crystal	symmetry	system	method	remark	result
AlInPSb	#160	-	DFT-LDA	-	min. optical phonon freq. at Γ (imag. as negative) 52.07 1/cm
TaBiBa₂O₆	#38	initial space group Cm	DFT-LDA	doubtful: it includes the strain energy of another functional's geometry	total-energy difference E − E_Amm2 0.02 meV/atom